Simulation summary

Nb3SrO6 [P-62m]
functional: DFT (r2SCAN)
least plasma energy over polarisations: 0.10 eV
share of sunlight that a flat surface absorbs: 79 %
plasmonic quality −ε1/ε2 at 633 nm: 0.00
reflectance at 633 nm: 20 %

BiSbS2I2 [Pmn21]
functional: DFT (r2SCAN)
volume: 32 Å³ per atom

Rh6Ti2B [Fm-3m]
functional: DFT-PBEsol
resistivity at 300 K: 16 μΩ cm

ZrCu2S3 [Pmma]
functional: DFT (r2SCAN)
volume: 18 Å³ per atom